Calculated properties

formula & symmetry & theory & bulk modulus [GPa] \\
\hline
In3GaO6 & R-3 & r²SCAN & 178 \\
monoclinic CdGa$_{4}$O$_{7}$ & C2/c & r²SCAN & 126 \\
orthorhombic Ta$_{2}$NbVC$_{4}$ & Pmmn & r²SCAN & 314 \\
rhombohedral Ta$_{4}$GeC$_{3}$ & R$\bar{3}$m & r²SCAN & 270 \\